DFT results

According to PBEsol on r2SCAN+rVV10 geometries, an unsupported 6-cation-layer (111) slab cleaved from ferroelectric o-Hf0.5Zr0.5O2 (Pca21) (polarization along c, Hf and Zr on alternating planes, (1×2) surface cell of 91 Å² with 2 OH⁻ bound to the positive side and 2 H⁺ to the negative side) (remark: not checked against measurements) has a γ_surf (mean of both faces, relative to the crystal and free H2O at 0 K) of 1.0 J/m2, an E_rel w.r.t. monoclinic P21/c bulk and H2O(g) at 0 K of 283.2 meV per cation, an energy of the uncleaved crystal above the bulk monoclinic phase (space group P21/c) of 55.2 meV per cation and a H2O adsorption energy per pair of charges placed on the faces, relative to the clean slab (negative if exothermic) of -2.347 eV. According to PBEsol on r2SCAN+rVV10 geometries, a free-standing (100) film of 8 cation layers cut from tetragonal (P42/nmc) HfO2 (indexed on a 3.6 × 3.6 × 5.2 Å cell, with 1 × (O replaced by 2 Cl) on each face per 37 Å² cell) (remark: not checked against measurements; it may have no barrier to the lower form; only metastable) has a γ_surf (mean of both faces, relative to the crystal and free HCl and H2O at 0 K) of 0.5 J/m2, a formation energy relative to bulk monoclinic P21/c and gas-phase HCl and H2O at 0 K of 282.0 meV per cation and a vacuum-level difference ΔE_vac between the two sides (absolute value) of 0.00 eV. According to one-shot HSE06 on r2SCAN+rVV10 orbitals and geometries, a slab model of the monoclinic ZrO2 (101) surface (P21/c, free-standing, 3 cation layers) (pristine surface) (remark: not checked against measurements; it may have no barrier to the lower form; only metastable) has a γ_surf (mean of both faces) of 1.8 J/m2 and a ΔE vs. bulk monoclinic (P21/c) of 1546.8 meV per cation.